1. Li4MgZnSiGeO8 (space group Pm): rigid-ion Morse (force field) atomic volume 10.6 Å³/atom
2. W3MoO12 (space group I4mm), at 4 GPa: r²SCAN (remark: doubtful) electron band mass 0.26 m_0
3. Ge₆Si₅Ta (space group C2, no. 5): GGA-PBEsol volumetric mass density 4.759 g/cm3, average nearest-neighbor distance 2.413 Å, length of lattice vector a 12.54 Å, unit cell dimension b 5.640 Å, cell parameter along the c axis 7.879 Å, angle between the a and c axes of the conventional cell 108.5 degrees
4. Mn₂S₂Se, free-standing 2D crystal, on the lattice of Ti2S2Se: GGA-PBE E_vac − EF 5.51 eV
5. BaFeC2O6 (space group R-3c): PBE+U atomic volume 13.1 Å³/atom
6. Ga4AlAs5 (space group I-4): PET-OMat-S (machine-learned potential) ΔEf -0.36 eV atom⁻¹
7. BaBi₄CaMn₂ (space group P4mm, no. 99), -1% biaxial strain in the (100) plane: GGA-PBE (remark: not the ground state) total magnetic moment per atom 0.98 Bohr magnetons per atom
8. MnTe (space group P6₃/mmc, no. 194), +1% biaxial strain in the (0001) plane: GGA-PBEsol (remark: doubtful) cell parameter along the c axis 6.139 Å, longest center-to-vertex distance in the Mn coordination polyhedron 3.070 Å [lab value: unstrained MnTe (NiAs type, P63/mmc): a = 4.12, c = 6.7 Å (composition may deviate from nominal)]
9. N₆Nb₄RuV (space group P3m1, no. 156): GGA-PBE (remark: doubtful: it includes the strain energy of another functional's geometry) ΔEf -0.74 eV atom⁻¹
10. CSi₃ (space group P3m1, no. 156): PET-MAD-S 1.6 (machine-learned potential) atomic volume 14.6 Å³/atom
11. FeGe₄Mn₃ (space group R3, no. 146), at 6 GPa: GGA-PBE atomic volume 12.8 Å³/atom
12. Se₅WZr (space group I4mm, no. 107), at 1.5 GPa: GGA-PBE dilatation ΔV/V -3.944 %
13. ZrAl3-type Pd3In (space group I4/mmm), started as I4/mmm (form 1): GGA-PBEsol length of lattice vector a 4.053 Å, cell parameter along the c axis 15.23 Å, volumetric mass density 11.53 g/cm3, average nearest-neighbor distance 2.775 Å, minimum distance from Pd to any other atom 2.770 Å
14. AgCl₄Cs₂Li (space group P4mm, no. 99): PET-OMat-S (machine-learned potential) ΔEf -1.71 eV atom⁻¹
15. AlB3P4 (space group P-43m), +1.5% uniaxial strain along [111], other dimensions held: GGA-PBE strain energy 2.758 meV/atom, uniaxial normal stress (compression negative) 4.164 GPa
16. Cd₂IP (space group R3m, no. 160), -0.5% biaxial strain in the (0001) plane: DFT-LDA (remark: without LO-TO splitting) highest phonon wavenumber at q = 0 (without LO–TO splitting) 304 cm^-1
17. HfV3O8 (space group Pmm2): GGA-PBE ΔEf -2.55 eV atom⁻¹
18. LiNbO3-type LiO₃Ta, +2.4% biaxial strain in the (0001) plane, other dimensions held: GGA-PBE ε(0) 51.7 [lab value: unstrained LiO3Ta (R3c): static permittivity 43 (298 K)]
19. Ba₂O₆SnTi (space group P4/mmm, no. 123), +1.5% uniaxial strain along [100]: DFT-LDA electron band mass 0.63 m_0
20. Zr2GeSiO8 (space group I-4): GGA-PBE calculated min. direct gap 4.032 eV
21. GeHfN₈Si₄ (space group R3m, no. 160): HSE06@PBE calculated E_gap 2.73 eV
22. SnNbS2Se2 (space group P3m1): r²SCAN+D3(BJ) (remark: doubtful) density of states within about 0.4 eV of the Fermi energy 0.461 states/eV per atom
23. CuO₂Sn, free-standing 2D crystal, +2% uniaxial strain along a shortest lattice vector, other dimensions held: GGA-PBE calculated E_gap 0.00 eV
24. AlN₃Sc₂ (space group P-3m1, no. 164): HSEsol calculated min. direct gap 2.984 eV
25. Al₄AsPSb₂ (space group Pm, no. 6), at 3 GPa: CHGNet 0.3.0 (machine-learned potential) atomic volume 24.2 Å³/atom
26. AlGaN₄Sc₂ (space group P4/mmm, no. 123): GGA-PBE calculated E_gap 0.24 eV
27. AlInN₄Sc₂ (space group Pmm2, no. 25): PET-OMat-S+D3(BJ) (machine-learned potential) (remark: without LO-TO splitting) highest phonon wavenumber at q = 0 (without LO–TO splitting) 670 cm^-1
28. Ge₂S₆Sb₂Sn (space group R3m, no. 160): MS2 (remark: doubtful: it includes the strain energy of another functional's geometry) ΔEf -0.18 eV atom⁻¹
29. Ga₂Se₂Te, free-standing 2D crystal: HSE calculated E_gap 0.00 eV
30. NaYAsBr (space group R3m), +2% biaxial strain in the (0001) plane: r²SCAN ε(0) 14.8
31. Br₂NiO₂Ti, free-standing 2D crystal: GGA-PBE total magnetic moment per atom 0.34 Bohr magnetons per atom
32. CdMgS₂ (space group P4/mmm, no. 123): PET-MAD-S 1.6 (machine-learned potential) ΔEf -1.21 eV atom⁻¹